r2SCAN+D3(BJ) run on PtPBr (P3m1), neutral P vacancy, 27-atom cell, from the pure elements finished: defect formation energy = 2.36 eV
MACE-MPA-0 (machine-learned potential) run on In2Si2O7 (C2/m), neutral Si vacancy, 33-atom cell, from the pure elements finished: defect formation energy = 14.63 eV
r2SCAN run on Mg5ZnO6 (Cm), neutral Li in an interstitial position, 36-atom cell, from the pure elements (remark: doubtful: it includes the strain energy of another functional's geometry) finished: defect formation energy = 2.12 eV
PET-OMAD-S+D3(BJ) (machine-learned potential) run on Cd3HgZnSe5 (Cm), neutral Se-site vacancy (site 6 of 6), 40-atom cell, from the pure elements finished: defect formation energy = 1.50 eV